According to LAK ΔSCF on r2SCAN geometries, a Ga atom (with a share of the trapped electrons; neighbours O at 1.88 and 1.88 Å; nearest metal Zn at 2.49 Å; 1.68 Å from the defect) at an O vacancy (charge 0; the missing O was bonded to 1 In, 1 Ga and 2 Zn; nearest metals Ga at 1.7 Å, Zn at 1.7 Å, In at 2.6 Å, Zn at 2.8 Å and Ga at 3.7 Å) in amorphous phase of InGaZnO4 (3 K/ps quench) (remark: not checked against measurements; a learned potential made the glass) has a ΔEB(Ga 2p) with respect to the pristine-film Ga average of 0.05 eV.